[LAK on r²SCAN geometries] amorphous Ga-Zn oxide (Ga:Zn = 5:1), O atom (neighbours Ga at 1.86 Å (which has 5 O), Ga at 1.89 Å (5 O), Zn at 1.98 Å (5 O); 3.01 Å from the defect) at interstitial H (charge -1; as H on metal; nearest metals Ga at 1.6 Å, Ga at 2.4 Å, Ga at 2.9 Å, Ga at 3.0 Å and Zn at 3.1 Å) (remark: such values missed their lab check; a learned potential made the glass; usually not the lowest form at this charge): electric quadrupole coupling constant C_Q of the O-17 nucleus = -2.70 MHz, asymmetry η_Q of the quadrupole coupling tensor = 0.62
[r²SCAN+rVV10] tetragonal (P42/nmc) Hf0.5Zr0.5O2 with Sm on 12.5% of the cation sites and compensating vacancies on 3.12% of the O sites, stress-free, one quasi-random Hf14Zr14Sm4O62 cell (remark: the tetragonal cell is distorted, and is tetragonal only on average; nearer to cubic than to tetragonal): density = 8.196 g/cm³, effective polar-mode frequency = 252 cm^-1
[rev-vdW-DF2] MoCl on tetragonal MoSi2(112) with Si termination: net QTAIM charge on the adsorbate = -0.02 e, ΔΦ upon adsorption (1 adsorbate per 1.24 nm²) = 0.37 eV, top harmonic vibrational frequency of the adsorbed species = 379 cm^-1
[ωB97M-V//ωB97X-D3(BJ)] the gas-phase ion-pair formation e⁻ + EtSH → CH3CHSH⁺ + H⁻ + e⁻, parent molecule: ethanethiol (remark: not checked against measurements): thermochemical onset at 0 K = 10.04 eV